1. TaNb2Pt3 (P4/mmm): DFT-r2SCAN average DOS within approximately ±0.2 eV of the Fermi level 0.564 states/eV per atom, directionally averaged bare plasma frequency 6.481 eV, basal-plane Drude plasma energy ħω_p 6.728 eV, Drude plasma energy ħω_p along the c axis 5.958 eV, ρ0λ averaged over transport directions 8.634 10⁻¹⁶ Ω m², basal-plane resistivity scaling figure of merit (ρ0λ) 8.192 10⁻¹⁶ Ω m²
2. Ge2LaZn2 (No. 12): WC average DOS within approximately ±0.2 eV of the Fermi level 0.395 states/eV per atom
3. YMgRh2Ge2 (P-3m1): DFT (LDA) average DOS within approximately ±0.2 eV of the Fermi level 0.429 states/eV per atom
4. CuIn2Ni (No. 123), with the lattice vectors of Mg2NiCu: DFT-HSE06 average DOS within approximately ±0.2 eV of the Fermi level 0.170 states/eV per atom, mean carrier speed at the Fermi energy 12.82 10⁵ m/s
5. CuHfNi4 (No. 216), with the lattice vectors of TaNi4Cu: DFT-HSE06 average DOS within approximately ±0.2 eV of the Fermi level 0.365 states/eV per atom
6. Ca2RhCuGa (Imm2): HISS average DOS within approximately ±0.2 eV of the Fermi level 0.348 states/eV per atom
7. RuW4 (No. 87): DFT-r2SCAN average DOS within approximately ±0.2 eV of the Fermi level 0.793 states/eV per atom, directionally averaged bare plasma frequency 5.836 eV, basal-plane Drude plasma energy ħω_p 5.455 eV, Drude plasma energy ħω_p along the c axis 6.530 eV, ρ0λ averaged over transport directions 7.667 10⁻¹⁶ Ω m², basal-plane resistivity scaling figure of merit (ρ0λ) 8.838 10⁻¹⁶ Ω m²
8. TiHfCN (P4mm): SOGGA average DOS within approximately ±0.2 eV of the Fermi level 0.248 states/eV per atom
9. Sc3GaO (P63/mmc): SOGGA (remark: doubtful: the average over energy may be far from the value at the Fermi level itself, and can even change the other way) average DOS within approximately ±0.2 eV of the Fermi level 1.026 states/eV per atom
10. Al3BaGa4 (No. 123): DFT-PBEsol average DOS within approximately ±0.2 eV of the Fermi level 0.288 states/eV per atom, Voigt–Reuss–Hill shear modulus 35.68 GPa, aggregate Young's modulus Y (VRH) 88.93 GPa, elastic constant C11 95.96 GPa, elastic constant C12 42.61 GPa, elastic constant C13 30.46 GPa
11. IrPdSi2 (No. 31): mBEEF average DOS within approximately ±0.2 eV of the Fermi level 0.169 states/eV per atom
12. AgBaSbSn (No. 63), with the lattice vectors of BaCuSnSb: DFT-r2SCAN average DOS within approximately ±0.2 eV of the Fermi level 0.325 states/eV per atom
13. CaRhNiSi2 (I-4m2), +2.4% uniaxial strain along [110]: AM05 average DOS within approximately ±0.2 eV of the Fermi level 0.578 states/eV per atom, energy difference ΔE with respect to the unstrained lattice 3.498 meV/atom, uniaxial stress σ (positive in tension) 2.805 GPa
14. CNbSnTi (No. 164): DFT-HSE06 average DOS within approximately ±0.2 eV of the Fermi level 0.350 states/eV per atom
15. AuCuGeTe4Zn (No. 82): MS1 average DOS within approximately ±0.2 eV of the Fermi level 0.084 states/eV per atom
16. ordered Ba0.5Sr0.5AgZn (No. 164): DFT-HSE06 (remark: doubtful) average DOS within approximately ±0.2 eV of the Fermi level 0.559 states/eV per atom
17. NaO4PV (No. 82): DFT (LDA) average DOS within approximately ±0.2 eV of the Fermi level 0.721 states/eV per atom, spin polarization P close to the Fermi level 99.98 %, max. atomic spin moment ms 2.520 Bohr magnetons
18. Ag4Co (I4/m): PBEsol+SOC average DOS within approximately ±0.2 eV of the Fermi level 0.835 states/eV per atom, max. atomic spin moment ms 1.741 Bohr magnetons, maximum absolute site-resolved orbital moment m_orb 0.215 Bohr magnetons
19. CaGaSiZn2 (No. 119), with the lattice vectors of CaZn2AlSi: GAM average DOS within approximately ±0.2 eV of the Fermi level 0.166 states/eV per atom
20. Y2SiS (P4/mmm): DFT-r2SCAN average DOS within approximately ±0.2 eV of the Fermi level 0.166 states/eV per atom, mean carrier speed at the Fermi energy 6.006 10⁵ m/s
21. CrPt2 (No. 71): DFT (LDA) (remark: not the ground state; doubtful) average DOS within approximately ±0.2 eV of the Fermi level 0.883 states/eV per atom, mean carrier speed at the Fermi energy 3.606 10⁵ m/s
22. CGeSc2 (No. 160): DFT-PBEsol average DOS within approximately ±0.2 eV of the Fermi level 0.330 states/eV per atom, mean carrier speed at the Fermi energy 5.129 10⁵ m/s, Voigt–Reuss–Hill shear modulus 65.91 GPa, aggregate Young's modulus Y (VRH) 163.6 GPa, elastic constant C11 207.2 GPa, elastic constant C12 67.78 GPa
23. BaPdP (P63/mmc), on the lattice of BaCuP: WC average DOS within approximately ±0.2 eV of the Fermi level 0.685 states/eV per atom
24. TaW4 (No. 166), under biaxial strain of +2% in the (11-20) plane: r2SCAN+SOC average DOS within approximately ±0.2 eV of the Fermi level 0.352 states/eV per atom, energy difference ΔE with respect to the unstrained lattice 18.39 meV/atom, direction-averaged in-plane stress σip (positive for tension) 8.925 GPa
25. AuSnSb (F-43m): DFT-r2SCAN average DOS within approximately ±0.2 eV of the Fermi level 0.333 states/eV per atom, mean carrier speed at the Fermi energy 6.211 10⁵ m/s
26. AsIn4P2Te (No. 65): rev-vdW-DF2 average DOS within approximately ±0.2 eV of the Fermi level 0.445 states/eV per atom
27. fluorite-type CoSi2 (No. 225), under biaxial strain of +1% in the (001) plane: DFT (LDA) average DOS within approximately ±0.2 eV of the Fermi level 0.343 states/eV per atom, mean carrier speed at the Fermi energy 7.476 10⁵ m/s, energy difference ΔE with respect to the unstrained lattice 1.952 meV/atom, direction-averaged in-plane stress σip (positive for tension) 2.458 GPa
28. ScTiNi4 (F-43m): DFT-PBEsol average DOS within approximately ±0.2 eV of the Fermi level 0.913 states/eV per atom, Voigt–Reuss–Hill shear modulus 86.39 GPa, aggregate Young's modulus Y (VRH) 223.5 GPa, elastic constant C11 273.8 GPa, elastic constant C12 133.6 GPa, elastic constant C44 99.34 GPa
29. In2Ga2Sb3As (P3m1), +3% biaxial strain in the (0001) plane, other dimensions held: r2SCAN+rVV10 average DOS within approximately ±0.2 eV of the Fermi level 0.068 states/eV per atom
30. GaGeV4 (No. 123): AM05 average DOS within approximately ±0.2 eV of the Fermi level 0.767 states/eV per atom
31. A15 SiV3, -3% axial strain in the [110] direction: DFT (LDA) average DOS within approximately ±0.2 eV of the Fermi level 1.268 states/eV per atom, energy difference ΔE with respect to the unstrained lattice 2.670 meV/atom, uniaxial stress σ (positive in tension) -4.902 GPa
32. C4VW3 (No. 187): DFT-HSE06 average DOS within approximately ±0.2 eV of the Fermi level 0.262 states/eV per atom